Computed values

wurtzite BeO, tungsten-on-beryllium substitution (W_Be) by HSE06 hybrid DFT => distance from the W atom to its nearest neighbour, O (charge -2) 1.85 Å, displacement of the W atom from the lattice site (charge -2) 0.51 Å, distance from the W atom to its nearest neighbour, O (charge -3) 1.92 Å, displacement of the W atom from the lattice site (charge -3) 0.38 Å, distance from the W atom to its nearest neighbour, O (charge -4) 2.01 Å, displacement of the W atom from the lattice site (charge -4) 0.32 Å
Al2MgO4 spinel [#227], tungsten at an interstitial site (W_i) by DD-RSH-CAM (remark: the guest may have taken a host atom's site) => distance from the W atom to its nearest neighbour, O (charge +6) 1.81 Å, distance from the W atom to its nearest neighbour, O (charge +5) 1.82 Å